Computed values

monoclinic Mo2N2TiZr (Pm, No. 6) by GGA-PBEsol -> longitudinal speed of sound in a polycrystal 7.355 km/s, transverse speed of sound in a polycrystal 4.034 km/s, elastic Debye temperature 574.9 K
antiperovskite CTlY3 (Pm-3m, No. 221) by GGA-PBEsol -> longitudinal speed of sound in a polycrystal 4.987 km/s, transverse speed of sound in a polycrystal 3.110 km/s, elastic Debye temperature 359.0 K
monoclinic AgGaZr (C2/m, No. 12) by GGA-PBEsol -> longitudinal speed of sound in a polycrystal 4.609 km/s, transverse speed of sound in a polycrystal 2.176 km/s, elastic Debye temperature 278.5 K
monoclinic S2Se4TeZn7 (Cm, No. 8) by GGA-PBEsol -> longitudinal speed of sound in a polycrystal 4.504 km/s, transverse speed of sound in a polycrystal 2.389 km/s, elastic Debye temperature 283.1 K